DFT results

At the PBEsol level, polar orthorhombic (Pca21) ZrO2 with La on 12.5% of the cation sites and compensating vacancies on 3.12% of the O sites, with the dopants filling adjacent cation planes in turn, normal to the polar phase's b axis (stress-free, Zr28La4O62 cell) (remark: not checked against measurements) shows a BH of 186 GPa and a VRH shear modulus of 81 GPa.